Simulation summary

WCl5 adsorbed on the clean α-Al2O3(0001) surface, coverage 0.73 per nm², intact by r²SCAN+rVV10 (remark: at best metastable, as a reacted form is lower in r2SCAN+rVV10; a bond of the surface opens) => shortest interfacial Cl-Al bond, adsorbate Cl to substrate Al 2.23 Å, shortest interfacial W-O bond, adsorbate W to substrate O 1.79 Å, largest Δd(W-Cl) on adsorption 0.355 Å